First-principles data

crystal	space group	case	theory	theoretical direct band gap [eV]
In5NP3As	Imm2	(010) surface, 6.1 Å film	DFT (r2SCAN)	0.271
MgSe	-	slab model of the (11-20) surface, ≈8 Å thick, Se → S substitution at the outermost Se sites	r²SCAN+rVV10	3.680